Relaxed structures from a DFT study of these cases:
- C on O's site with added H near the interface of amorphous Al2O3 on bixbyite In2O3(001)
- C on O's site near the interface of amorphous Al2O3 on bixbyite In2O3(001)

They can include metastable forms and reference structures, such as a clean host or a free molecule. Learned potentials proposed many of the starting structures, and made any amorphous part.

A periodic cell (Al44CIn48O137, charge +2), relaxed in r2SCAN:
230
Lattice="10.1571 0 0 0 10.1571 0 0 0 26.5713" pbc="T T T"
O 6.492 4.018 0.135
O 1.99 4.538 0.26
O 3.891 9.478 0.336
In 2.696 7.766 0.906
In 0.097 4.989 1.006
In 0.226 9.828 1.017
In 7.898 2.7 1.084
In 7.594 7.76 1.084
In 5.301 0.591 1.212
In 2.723 2.794 1.204
In 5.337 5.422 1.225
O 9.336 1.239 2.068
O 1.205 6.42 2.135
O 6.316 9.109 2.096
O 4.209 4.047 2.284
O 4.005 6.79 2.316
O 8.787 4.138 2.449
O 9.069 8.654 2.437
O 1.723 9.156 2.382
O 3.672 1.337 2.528
O 6.796 6.346 2.488
O 6.517 1.749 2.613
O 1.426 3.611 2.688
In 7.832 0.122 3.258
In 2.661 5.231 3.298
In 10.009 2.668 3.623
In 0.475 7.756 3.594
In 5.516 7.788 3.589
In 4.924 2.65 3.753
In 2.657 0.133 3.94
In 7.84 5.25 3.978
O 4.004 8.684 4.749
O 8.74 1.278 4.817
O 1.348 1.68 4.83
O 6.469 3.721 4.766
O 9.12 6.812 4.793
O 6.795 9.219 4.822
O 1.741 6.305 4.88
O 3.684 4.081 5.037
O 4.098 1.277 5.234
O 9.245 4.033 5.231
O 6.329 6.509 5.176
O 1.228 9.077 5.17
In 0.072 0.455 6.136
In 7.795 2.71 6.132
In 5.278 4.993 6.098
In 2.662 7.739 6.148
In 0.155 5.58 6.2
In 7.753 7.807 6.156
In 5.231 9.953 6.164
In 2.655 2.588 6.257
O 6.357 1.393 7.12
O 9.117 9.145 7.174
O 1.317 4.075 7.279
O 4.053 6.242 7.281
O 6.826 4.283 7.457
O 8.728 6.396 7.539
O 3.597 9.111 7.518
O 1.466 1.139 7.572
O 1.283 6.902 7.63
O 6.366 8.756 7.602
O 9.004 1.789 7.657
C 3.848 2.62 8.244
In 7.698 0.186 8.39
In 2.492 5.411 8.541
In 5.919 2.878 8.727
In 4.842 7.808 8.75
In 0.44 2.68 8.764
In 9.859 7.83 8.753
In 2.427 10.128 8.99
In 7.794 5.342 9.104
O 3.554 1.868 9.223
O 9.1 3.682 9.884
O 6.378 6.874 9.857
O 6.642 1.31 9.958
O 1.69 4.133 10.026
O 3.588 6.493 9.992
O 1.229 8.689 9.957
O 8.656 9.27 9.951
O 6.461 4.151 10.348
O 9.173 6.478 10.347
O 3.997 9.334 10.284
O 1.243 1.351 10.385
In 7.79 2.738 11.344
In 0.091 4.916 11.35
In 5.226 5.634 11.303
In 7.703 7.811 11.326
In 5.194 0.501 11.406
In 2.54 2.687 11.449
In 2.67 7.888 11.376
In 0.07 10.012 11.359
O 4.092 4.016 12.091
O 6.26 9.122 12.274
O 9.142 1.39 12.403
O 1.212 6.461 12.353
O 6.395 1.824 12.638
O 6.777 6.37 12.625
O 3.615 1.311 12.745
O 8.728 4.143 12.674
O 4.018 6.886 12.692
O 9.071 8.779 12.674
O 1.656 9.232 12.688
O 1.292 3.688 12.803
In 2.7 5.3 13.395
In 7.65 0.134 13.497
In 4.914 2.751 13.878
In 0.381 7.743 13.851
In 9.949 2.743 13.992
In 5.499 7.728 13.99
In 7.842 5.323 14.195
In 2.538 0.07 14.329
O 3.765 4.222 14.777
O 8.889 6.997 14.888
O 6.96 8.952 14.924
O 4.15 9.055 14.982
O 1.047 1.423 15.085
O 6.692 3.572 15.094
O 8.667 1.14 15.217
O 5.804 1.226 15.173
O 2.144 6.312 15.243
O 6.058 6.121 15.272
O 9.305 4.183 15.371
O 1.094 8.925 15.455
Al 7.232 2.009 15.807
Al 8.001 8.086 15.992
Al 4.783 0.133 16.091
Al 10.134 0.179 16.126
O 3.341 1.176 16.218
Al 6.041 4.735 16.31
Al 3.054 4.918 16.286
O 1.584 3.875 16.401
Al 1.918 2.105 16.744
Al 1.688 7.288 16.703
Al 0.042 4.774 16.757
O 9.134 9.073 16.95
O 4.613 4.074 17.099
O 0.116 6.508 17.201
O 7.477 4.864 17.413
O 7.059 7.582 17.371
O 0.639 1.085 17.543
O 7.283 2.067 17.558
O 2.859 6.11 17.638
O 5.579 9.891 17.579
O 1.472 8.507 18.028
O 9.773 3.931 18.342
Al 7.598 6.309 18.429
Al 9.876 8.136 18.388
O 2.454 2.788 18.46
Al 8.011 3.447 18.45
Al 4.176 3.204 18.57
Al 5.859 8.289 18.592
Al 6.506 0.811 18.723
O 4.144 7.994 18.974
Al 0.765 0.706 19.289
O 5.009 1.808 19.369
Al 1.108 3.586 19.382
Al 3.387 6.23 19.401
O 6.211 6.595 19.415
Al 2.605 8.718 19.366
O 8.914 6.948 19.46
O 6.821 9.408 19.603
O 9.751 9.536 19.62
O 6.931 3.919 19.73
O 4.298 4.572 19.653
O 2.468 0.273 19.763
O 7.725 1.459 20.015
O 0.316 2.19 20.186
O 1.903 4.857 20.299
O 2.108 7.312 20.29
Al 5.951 5.318 20.612
Al 8.241 9.84 20.662
Al 3.946 1.017 20.772
Al 6.506 2.571 20.92
O 4.298 6.267 21.216
Al 8.581 6.785 21.267
Al 3.696 4.25 21.428
O 3.115 2.482 21.51
Al 9.292 2.274 21.586
Al 1.673 6.17 21.644
O 5.556 1.224 21.724
O 7.319 5.681 21.747
O 5.458 3.946 21.794
O 7.91 8.375 21.795
O 3.754 9.496 21.765
O 9.175 0.542 22.017
O 10.066 6.116 22.009
O 7.781 2.954 22.101
Al 4.007 7.724 22.195
O 0.177 3.39 22.526
O 2.532 4.678 22.74
Al 1.859 2.855 22.827
O 1.506 0.973 22.936
O 2.414 7.357 22.855
Al 6.952 4.237 23.08
Al 2.948 10.153 23.193
Al 6.956 8.298 23.333
Al 0.022 0.074 23.387
Al 9.968 4.956 23.405
Al 5.746 1.187 23.469
O 5.234 7.74 23.491
O 0.128 8.568 23.939
O 6.913 10.023 23.972
O 4.123 0.924 24.115
O 6.187 2.727 24.16
O 8.444 4.666 24.17
O 6.131 5.384 24.171
O 7.962 7.375 24.425
Al 1.771 7.709 24.524
O 1.704 3.136 24.612
O 0.864 5.875 24.57
O 2.505 9.356 24.651
O 9.515 1.052 24.774
Al 4.851 6.377 24.878
Al 2.356 4.867 25.123
Al 7.506 5.798 25.242
O 4.139 4.605 25.348
Al 7.944 0.356 25.355
O 3.154 6.825 25.435
Al 9.467 7.768 25.368
Al 0.493 2.244 25.557
Al 5.295 3.28 25.562
Al 3.245 0.475 25.734
O 6.04 6.745 26.284
O 0.889 8.07 26.318
O 8.628 9.146 26.285
O 4.244 2.018 26.424
O 1.613 1.169 26.526
O 6.974 1.171 26.515
O 9.621 3.227 26.541
O 8.807 6.339 26.525

A periodic cell (Al44CIn48O137, charge +2), relaxed in r2SCAN:
230
Lattice="10.1571 0 0 0 10.1571 0 0 0 26.5713" pbc="T T T"
O 6.569 3.996 0.123
O 1.978 4.49 0.232
O 3.88 9.409 0.316
In 0.077 4.996 0.877
In 2.677 7.706 0.868
In 0.227 9.758 1.031
In 7.91 2.662 1.085
In 5.298 5.368 1.142
In 7.579 7.708 1.078
In 5.287 0.531 1.202
In 2.737 2.76 1.195
O 9.34 1.189 2.05
O 1.19 6.354 2.1
O 6.304 9.061 2.089
O 4.233 3.997 2.268
O 4 6.755 2.28
O 8.853 4.123 2.408
O 9.073 8.593 2.434
O 1.731 9.086 2.402
O 3.696 1.273 2.545
O 6.775 6.284 2.451
O 6.535 1.7 2.585
O 1.555 3.478 2.812
In 7.819 0.062 3.231
In 2.678 5.221 3.248
In 10.01 2.633 3.576
In 0.497 7.682 3.594
In 5.517 7.731 3.584
In 4.982 2.619 3.725
In 7.871 5.221 3.934
In 2.708 0.049 3.952
O 6.522 3.679 4.742
O 8.734 1.244 4.753
O 9.14 6.773 4.794
O 4.027 8.645 4.782
O 6.808 9.17 4.813
O 1.311 1.545 4.883
O 1.772 6.276 4.858
O 3.759 4.131 4.997
O 6.374 6.462 5.136
O 9.286 4.001 5.186
O 1.27 9.004 5.202
O 4.111 1.317 5.262
In 10.146 0.307 6.01
In 2.586 2.741 5.979
In 7.895 2.693 6.124
In 5.364 4.963 6.107
In 0.182 5.559 6.219
In 2.694 7.648 6.231
In 7.748 7.744 6.172
In 5.248 9.941 6.17
O 6.575 1.292 7.044
O 1.281 3.98 7.163
O 9.167 9.038 7.164
O 4.15 6.249 7.254
O 6.843 4.154 7.444
O 9.365 1.63 7.549
O 8.728 6.333 7.54
O 3.561 9.161 7.54
O 6.362 8.724 7.593
O 1.374 6.709 7.681
O 2.75 1.94 7.943
In 7.785 0.105 8.388
In 5.804 2.681 8.598
In 2.757 5.061 8.589
C 3.667 2.772 8.697
In 0.448 2.805 8.8
In 9.971 7.713 8.769
In 4.826 7.788 8.761
In 2.627 0.12 9.133
In 7.72 5.3 9.099
O 8.993 3.67 9.818
O 6.376 6.862 9.848
O 6.729 1.257 9.893
O 1.309 8.752 9.874
O 8.717 9.191 9.914
O 3.765 2.066 9.969
O 3.597 6.455 9.991
O 1.506 4.191 10.112
O 1.161 1.348 10.234
O 6.326 4.093 10.249
O 9.132 6.462 10.346
O 4.066 9.286 10.315
In 7.731 2.754 11.28
In 5.212 5.619 11.304
In 7.676 7.827 11.306
In 2.651 7.867 11.344
In 0.056 10.019 11.302
In 5.164 0.595 11.368
In 0.022 4.96 11.403
In 2.483 2.747 11.494
O 4.045 4.097 12.191
O 6.25 9.183 12.233
O 9.132 1.417 12.355
O 1.189 6.496 12.371
O 6.36 1.877 12.602
O 6.759 6.393 12.619
O 9.053 8.803 12.646
O 1.641 9.271 12.638
O 8.667 4.146 12.669
O 3.997 6.934 12.698
O 3.572 1.355 12.809
O 1.261 3.73 12.873
In 7.635 0.175 13.443
In 2.692 5.351 13.438
In 0.362 7.797 13.836
In 4.88 2.815 13.86
In 9.9 2.763 13.993
In 5.471 7.785 13.965
In 7.828 5.362 14.203
In 2.505 0.124 14.301
O 3.821 4.329 14.841
O 8.889 7.029 14.899
O 6.944 9.001 14.881
O 4.117 9.114 14.991
O 5.77 1.294 15.145
O 1.025 1.479 15.111
O 6.678 3.619 15.078
O 8.639 1.182 15.187
O 6.062 6.187 15.28
O 2.104 6.353 15.265
O 9.308 4.225 15.393
O 1.07 8.986 15.431
Al 7.207 2.051 15.789
Al 7.969 8.13 15.954
Al 4.739 0.223 16.062
Al 10.114 0.227 16.12
O 3.31 1.244 16.273
Al 5.984 4.764 16.276
Al 3.064 4.986 16.324
O 1.598 3.946 16.457
Al 1.703 7.353 16.704
Al 1.88 2.162 16.777
Al 0.042 4.822 16.784
O 9.099 9.112 16.925
O 4.606 4.108 17.163
O 0.147 6.554 17.252
O 7.022 7.648 17.347
O 7.447 4.901 17.382
O 7.293 2.12 17.543
O 5.616 10 17.507
O 0.586 1.138 17.559
O 3.001 6.253 17.617
O 1.42 8.594 17.991
Al 9.819 8.153 18.345
Al 7.997 3.511 18.433
O 9.765 3.997 18.395
Al 7.448 6.334 18.394
O 2.396 2.837 18.528
Al 5.844 8.443 18.471
Al 4.123 3.238 18.613
Al 6.502 0.881 18.701
O 4.162 8.23 18.939
O 5.926 6.514 19.231
Al 0.709 0.732 19.297
Al 3.776 6.427 19.313
Al 2.559 8.776 19.306
O 4.976 1.829 19.374
O 8.758 6.982 19.428
Al 1.074 3.608 19.492
O 6.804 9.439 19.559
O 9.713 9.534 19.625
O 6.878 3.938 19.703
O 4.182 4.594 19.72
O 2.406 0.299 19.783
O 7.683 1.473 20.007
O 2.17 7.27 20.119
O 0.257 2.196 20.224
Al 5.883 5.294 20.601
Al 8.194 9.882 20.65
O 1.802 4.729 20.658
Al 3.921 1.017 20.769
Al 6.489 2.578 20.91
O 4.365 6.356 21.199
Al 8.488 6.834 21.237
Al 1.532 6.327 21.446
O 3.086 2.437 21.535
Al 3.616 4.229 21.51
O 5.545 1.215 21.723
Al 9.316 2.297 21.664
O 7.239 5.73 21.688
O 5.432 3.935 21.783
O 7.836 8.417 21.782
O 3.723 9.483 21.762
O 9.132 0.555 22.034
O 9.983 6.176 21.961
O 7.784 2.999 22.073
Al 3.987 7.729 22.213
O 0.224 3.389 22.618
O 2.35 7.289 22.756
O 1.468 0.93 22.943
Al 1.912 2.797 22.936
Al 6.895 4.237 23.059
O 2.826 4.456 23.11
Al 2.918 10.136 23.183
Al 6.906 8.314 23.33
Al 10.144 0.038 23.381
Al 9.939 4.979 23.37
Al 5.705 1.181 23.467
O 5.19 7.76 23.526
O 0.109 8.526 23.913
O 6.875 10.023 23.98
O 4.085 0.901 24.117
O 6.155 2.723 24.149
O 8.402 4.696 24.113
O 6.076 5.382 24.143
O 7.928 7.381 24.395
O 0.874 5.813 24.526
Al 1.742 7.625 24.471
O 2.501 9.277 24.614
O 1.742 2.973 24.717
O 9.492 0.993 24.785
Al 4.845 6.389 24.888
Al 2.434 4.748 25.038
Al 7.47 5.797 25.206
Al 9.433 7.765 25.348
Al 7.914 0.325 25.36
O 3.137 6.77 25.364
Al 0.48 2.148 25.596
Al 5.337 3.222 25.616
O 4.222 4.604 25.61
Al 3.219 0.408 25.725
O 6.053 6.748 26.264
O 0.867 8.016 26.298
O 8.601 9.117 26.292
O 4.243 1.954 26.434
O 6.942 1.159 26.5
O 9.609 3.178 26.522
O 8.793 6.321 26.472
O 1.595 1.065 26.567

A periodic cell (Al44CIn48O137, charge +4), relaxed in r2SCAN:
230
Lattice="10.1571 0 0 0 10.1571 0 0 0 26.5713" pbc="T T T"
O 1.592 1.071 0.005
O 6.583 4.015 0.111
O 1.981 4.499 0.273
O 3.883 9.427 0.309
In 0.056 5.038 0.804
In 2.68 7.737 0.831
In 0.211 9.769 1.007
In 7.913 2.683 1.07
In 5.272 5.378 1.095
In 7.549 7.728 1.053
In 5.292 0.55 1.178
In 2.723 2.75 1.192
O 9.342 1.201 2.071
O 1.147 6.347 2.096
O 6.291 9.081 2.091
O 4.23 4.005 2.23
O 3.974 6.773 2.256
O 8.868 4.138 2.419
O 6.745 6.296 2.442
O 9.041 8.61 2.426
O 1.709 9.091 2.39
O 3.702 1.278 2.534
O 6.54 1.728 2.581
O 1.636 3.405 2.95
In 7.805 0.082 3.212
In 2.66 5.244 3.175
In 5.486 7.743 3.543
In 9.989 2.649 3.565
In 0.453 7.69 3.551
In 4.983 2.649 3.677
In 2.673 0.075 3.91
In 7.839 5.231 3.903
O 4.009 8.681 4.746
O 8.687 1.266 4.775
O 6.508 3.699 4.767
O 1.732 6.257 4.848
O 9.095 6.781 4.78
O 6.783 9.216 4.821
O 1.273 1.544 4.949
O 3.78 4.228 4.914
O 6.322 6.497 5.139
O 4.066 1.352 5.241
O 9.266 3.994 5.232
O 1.218 9.013 5.169
In 2.569 2.859 5.803
In 10.096 0.308 6.001
In 7.836 2.698 6.129
In 5.33 4.99 6.097
In 2.668 7.677 6.118
In 7.708 7.766 6.138
In 5.224 9.981 6.129
In 0.13 5.572 6.17
O 6.47 1.374 7.159
O 1.378 3.969 7.222
O 9.102 9.066 7.167
O 4.064 6.231 7.27
O 6.754 4.189 7.5
O 8.687 6.342 7.529
O 3.528 9.122 7.482
O 9.328 1.644 7.584
O 1.263 6.816 7.602
O 6.324 8.761 7.582
O 3.828 2.804 7.699
In 7.736 0.109 8.411
In 2.522 5.398 8.537
C 3.417 2.003 8.593
In 0.409 2.808 8.82
In 5.95 2.752 8.776
In 4.832 7.806 8.753
In 9.869 7.759 8.76
In 2.51 10.128 9.039
In 7.726 5.344 9.121
O 4.024 2.126 9.737
O 9.027 3.701 9.864
O 6.366 6.878 9.866
O 1.258 8.704 9.883
O 8.697 9.211 9.937
O 6.752 1.241 9.977
O 1.653 4.166 10.01
O 3.578 6.499 9.988
O 1.25 1.368 10.233
O 6.383 4.124 10.324
O 9.155 6.459 10.345
O 4.035 9.325 10.276
In 5.215 5.648 11.341
In 0.069 10.024 11.336
In 5.188 0.507 11.444
In 7.778 2.757 11.374
In 0.068 4.959 11.397
In 7.699 7.808 11.357
In 2.665 7.894 11.391
In 2.545 2.727 11.48
O 4.063 4.072 12.141
O 6.265 9.13 12.275
O 9.168 1.415 12.37
O 1.206 6.501 12.369
O 6.377 1.847 12.627
O 6.773 6.37 12.637
O 1.667 9.297 12.62
O 3.596 1.347 12.745
O 8.708 4.167 12.685
O 4.012 6.917 12.703
O 9.076 8.795 12.66
O 1.27 3.727 12.788
In 2.689 5.344 13.445
In 7.661 0.15 13.491
In 4.905 2.793 13.89
In 0.379 7.782 13.881
In 9.935 2.784 14.013
In 5.472 7.756 14.027
In 7.835 5.352 14.237
In 2.493 0.14 14.328
O 3.764 4.258 14.809
O 8.892 7.021 14.909
O 6.956 8.975 14.907
O 4.122 9.121 14.962
O 5.789 1.268 15.144
O 1.044 1.534 15.115
O 6.687 3.603 15.087
O 8.652 1.179 15.189
O 6.033 6.136 15.29
O 2.134 6.375 15.268
O 9.317 4.224 15.397
O 1.019 9.08 15.363
Al 7.217 2.036 15.803
Al 7.997 8.126 15.986
Al 4.748 0.205 16.07
Al 10.109 0.243 16.127
O 3.318 1.236 16.245
Al 6.033 4.74 16.328
Al 3.094 4.931 16.331
O 1.598 3.944 16.458
Al 1.893 2.162 16.789
Al 0.033 4.788 16.816
Al 1.744 7.237 16.796
O 9.116 9.112 16.945
O 4.62 4.071 17.143
O 0.153 6.518 17.266
O 7.49 4.875 17.405
O 7.042 7.612 17.351
O 7.294 2.107 17.546
O 5.625 9.972 17.507
O 0.602 1.135 17.562
O 3.019 6.183 17.64
O 1.451 8.562 17.965
O 9.782 3.965 18.417
Al 7.485 6.313 18.42
Al 9.84 8.158 18.361
O 2.414 2.836 18.524
Al 8.018 3.463 18.478
Al 5.865 8.413 18.485
Al 4.144 3.228 18.624
Al 6.504 0.865 18.704
O 4.173 8.198 18.926
O 5.959 6.509 19.247
Al 0.727 0.737 19.308
Al 3.784 6.408 19.34
Al 2.579 8.772 19.298
O 4.983 1.812 19.367
O 8.79 6.982 19.441
Al 1.1 3.6 19.513
O 6.825 9.432 19.558
O 9.742 9.533 19.63
O 6.884 3.936 19.712
O 4.205 4.585 19.723
O 2.426 0.295 19.768
O 7.699 1.482 19.989
O 2.176 7.269 20.115
O 0.282 2.193 20.245
Al 5.901 5.29 20.613
Al 8.213 9.883 20.649
O 1.826 4.729 20.669
Al 3.933 1.015 20.769
Al 6.507 2.574 20.919
O 4.371 6.349 21.203
Al 8.502 6.836 21.251
Al 1.536 6.329 21.445
O 3.098 2.435 21.539
Al 3.634 4.228 21.525
O 5.56 1.21 21.717
Al 9.341 2.3 21.685
O 7.253 5.729 21.702
O 5.447 3.931 21.793
O 7.848 8.421 21.782
O 3.726 9.482 21.758
O 9.14 0.556 22.035
O 9.995 6.174 21.975
O 7.803 2.998 22.078
Al 3.99 7.73 22.206
O 0.243 3.39 22.641
O 2.355 7.285 22.756
O 1.474 0.937 22.954
Al 1.933 2.799 22.952
Al 6.906 4.236 23.06
O 2.849 4.451 23.131
Al 2.92 10.134 23.179
Al 6.908 8.323 23.32
Al 10.151 0.038 23.379
Al 9.946 4.979 23.38
Al 5.706 1.184 23.462
O 5.192 7.765 23.52
O 0.113 8.525 23.91
O 6.872 10.027 23.979
O 4.085 0.906 24.11
O 8.406 4.698 24.122
O 6.067 5.376 24.147
O 6.165 2.72 24.152
O 7.923 7.386 24.39
Al 1.74 7.627 24.461
O 0.875 5.807 24.553
O 2.5 9.279 24.616
O 1.76 2.979 24.741
O 9.498 0.996 24.786
Al 4.846 6.416 24.867
Al 2.444 4.75 25.052
Al 7.464 5.801 25.196
Al 7.912 0.338 25.348
Al 9.425 7.776 25.335
O 3.137 6.777 25.365
Al 0.483 2.151 25.589
Al 5.342 3.236 25.605
O 4.225 4.618 25.639
Al 3.221 0.421 25.712
O 6.045 6.774 26.254
O 0.854 8.02 26.303
O 8.596 9.128 26.286
O 4.246 1.965 26.428
O 6.958 1.165 26.51
O 9.623 3.182 26.531
O 8.773 6.339 26.468

A periodic cell (Al44CIn48O137, charge +3, net moment 1 μB), relaxed in r2SCAN:
230
Lattice="10.1571 0 0 0 10.1571 0 0 0 26.5713" pbc="T T T"
O 6.575 4.027 0.107
O 1.99 4.559 0.213
O 3.884 9.438 0.311
In 2.673 7.731 0.842
In 0.088 5.001 0.9
In 0.21 9.789 0.992
In 7.901 2.687 1.073
In 5.277 5.388 1.121
In 7.572 7.733 1.054
In 5.29 0.563 1.192
In 2.731 2.81 1.151
O 9.32 1.213 2.039
O 1.17 6.399 2.099
O 6.311 9.097 2.075
O 4.213 4.037 2.283
O 3.98 6.779 2.261
O 8.814 4.142 2.416
O 6.755 6.313 2.433
O 9.051 8.628 2.413
O 1.713 9.12 2.352
O 3.685 1.327 2.519
O 6.518 1.733 2.598
O 1.473 3.565 2.692
In 7.827 0.102 3.232
In 2.642 5.244 3.225
In 9.989 2.662 3.546
In 5.5 7.765 3.531
In 0.466 7.741 3.553
In 4.938 2.642 3.72
In 2.651 0.118 3.872
In 7.843 5.258 3.91
O 6.479 3.726 4.729
O 4.013 8.723 4.696
O 8.744 1.26 4.79
O 1.298 1.64 4.755
O 9.118 6.808 4.765
O 6.785 9.223 4.805
O 1.754 6.302 4.851
O 3.681 4.113 5.049
O 6.349 6.517 5.122
O 1.234 9.084 5.136
O 9.267 4.021 5.215
O 4.065 1.343 5.284
In 5.313 5.014 6.045
In 0.1 0.445 6.107
In 2.55 2.664 6.055
In 7.806 2.695 6.065
In 2.674 7.782 6.083
In 7.756 7.814 6.117
In 5.223 9.955 6.127
In 0.143 5.595 6.158
O 6.38 1.376 7.081
O 9.157 9.133 7.15
O 4.12 6.329 7.205
O 1.365 4.085 7.325
O 6.769 4.226 7.449
O 1.708 1.283 7.537
O 8.718 6.38 7.523
O 3.614 9.133 7.503
O 9.059 1.739 7.589
O 1.27 6.937 7.554
O 6.383 8.752 7.58
In 7.728 0.136 8.357
In 2.572 5.527 8.382
In 5.911 2.749 8.638
In 0.428 2.619 8.689
In 4.864 7.82 8.748
In 9.869 7.817 8.742
In 2.511 -0.001 9.006
In 7.769 5.331 9.07
C 3.843 2.846 9.293
O 2.892 3.644 9.517
O 6.742 1.276 9.918
O 9.313 3.744 9.921
O 6.345 6.827 9.863
O 1.254 8.72 9.914
O 8.662 9.232 9.936
O 3.844 1.77 10.014
O 3.537 6.444 9.98
O 1.215 1.386 10.331
O 6.495 4.086 10.288
O 9.126 6.488 10.341
O 4.031 9.267 10.284
In 7.817 2.696 11.304
In 5.226 5.571 11.312
In 7.665 7.805 11.329
In 0.056 9.987 11.332
In 5.223 0.488 11.389
In 2.67 7.884 11.366
In 10.076 5.018 11.507
In 2.494 2.485 11.685
O 4.051 3.979 12.136
O 6.25 9.107 12.279
O 9.164 1.385 12.391
O 1.2 6.47 12.363
O 6.395 1.819 12.605
O 6.767 6.342 12.634
O 1.222 3.729 12.711
O 8.636 4.105 12.726
O 4.018 6.872 12.677
O 9.059 8.768 12.665
O 1.656 9.25 12.666
O 3.651 1.234 12.891
In 2.708 5.311 13.409
In 7.646 0.131 13.489
In 4.939 2.764 13.895
In 0.371 7.764 13.868
In 9.906 2.739 14.025
In 5.472 7.721 14.009
In 7.81 5.334 14.255
In 2.519 0.051 14.379
O 3.74 4.211 14.798
O 8.889 7 14.912
O 6.954 8.947 14.903
O 4.135 9.038 15.037
O 1.048 1.472 15.102
O 6.688 3.57 15.115
O 5.799 1.229 15.159
O 8.658 1.151 15.207
O 2.127 6.334 15.241
O 6.016 6.102 15.293
O 9.328 4.212 15.392
O 1.059 8.974 15.437
Al 7.22 2 15.822
Al 7.999 8.111 15.986
Al 4.763 0.164 16.092
Al 10.123 0.21 16.142
O 3.319 1.182 16.275
Al 6.027 4.718 16.342
Al 3.075 4.937 16.308
O 1.599 3.916 16.453
Al 1.727 7.292 16.728
Al 1.906 2.139 16.794
Al 0.048 4.787 16.808
O 9.117 9.097 16.949
O 4.604 4.061 17.137
O 0.16 6.522 17.248
O 7.491 4.863 17.405
O 7.047 7.598 17.35
O 5.643 9.952 17.529
O 0.605 1.123 17.563
O 7.3 2.091 17.56
O 3.001 6.199 17.61
O 1.449 8.565 17.98
O 9.785 3.966 18.41
Al 7.505 6.304 18.417
Al 9.851 8.143 18.37
O 2.414 2.823 18.525
Al 8.024 3.456 18.479
Al 5.875 8.386 18.509
Al 4.141 3.221 18.621
Al 6.508 0.85 18.722
O 4.174 8.181 18.931
Al 0.73 0.727 19.312
Al 3.734 6.398 19.328
O 5.993 6.52 19.26
Al 2.583 8.768 19.302
O 4.984 1.808 19.365
O 8.806 6.973 19.44
Al 1.1 3.596 19.507
O 6.829 9.42 19.577
O 9.741 9.527 19.633
O 6.887 3.933 19.709
O 4.207 4.591 19.704
O 2.429 0.291 19.771
O 7.699 1.476 19.999
O 2.163 7.263 20.109
O 0.278 2.188 20.235
O 1.832 4.735 20.644
Al 5.903 5.3 20.609
Al 8.219 9.877 20.662
Al 3.937 1.017 20.773
Al 6.508 2.579 20.923
O 4.361 6.347 21.192
Al 8.508 6.833 21.251
O 3.101 2.444 21.527
Al 3.638 4.236 21.511
Al 1.545 6.325 21.456
O 5.561 1.218 21.719
Al 9.341 2.3 21.681
O 7.259 5.726 21.698
O 5.447 3.938 21.783
O 7.861 8.416 21.788
O 3.735 9.488 21.755
O 9.146 0.558 22.035
O 10 6.169 21.962
O 7.805 3.002 22.075
Al 4.001 7.733 22.207
O 0.245 3.401 22.615
O 2.36 7.308 22.744
O 1.479 0.945 22.94
Al 1.931 2.81 22.94
Al 6.915 4.24 23.064
O 2.837 4.474 23.1
Al 2.926 10.143 23.176
Al 6.924 8.316 23.332
Al 0.001 0.047 23.385
Al 9.948 4.985 23.376
Al 5.714 1.184 23.466
O 5.207 7.763 23.511
O 0.112 8.534 23.901
O 6.882 10.028 23.975
O 4.089 0.916 24.107
O 6.17 2.727 24.142
O 8.415 4.69 24.122
O 6.086 5.381 24.145
O 7.938 7.372 24.392
O 0.879 5.84 24.512
Al 1.744 7.642 24.459
O 2.504 9.293 24.609
O 1.748 3.004 24.718
O 9.498 1.013 24.779
Al 4.859 6.406 24.875
Al 2.442 4.79 25.026
Al 7.479 5.789 25.218
O 3.148 6.787 25.337
Al 9.442 7.761 25.338
Al 7.919 0.343 25.351
Al 0.48 2.176 25.585
Al 5.346 3.247 25.597
O 4.229 4.626 25.608
Al 3.22 0.43 25.717
O 6.053 6.769 26.256
O 0.871 8.031 26.279
O 8.607 9.129 26.27
O 4.25 1.983 26.42
O 6.948 1.176 26.496
O 9.617 3.197 26.53
O 8.797 6.329 26.479
O 1.597 1.091 26.552
